Calculated properties

1. La2PbSnO6 (R3), neutral Pb vacancy, 40-atom cell: DFT (r2SCAN) mean outward shift of the defect site's first shell of neighbours 0.043 Å, largest shift of a host atom 0.391 Å
2. Pb3S4SeSn2 (#5), Ge atom occupying a Pb lattice site (site 3 of 3), site fraction 1/15: N12 (remark: doubtful: it includes the strain energy of another functional's geometry) substitution energy 0.49 eV